{"compound": "CH3NH2 adspecies on the Si termination of NbSi2(10-12)", "method": "rev-vdW-DF2", "remark": "the surface itself rearranges", "d(N_ads–Nb_surf), shortest [Å]": 2.38, "intra-adsorbate C–H bond length [Å]": 1.10, "intra-adsorbate C–N bond length [Å]": 1.49, "longest N-H bond length in the adsorbate [Å]": 1.03}
{"compound": "adsorbed NH3 on bare Nb(110)", "system": "coverage 0.81 per nm², intact", "method": "rev-vdW-DF2", "length of the shortest adsorbate-to-surface N-Nb bond [Å]": 2.35}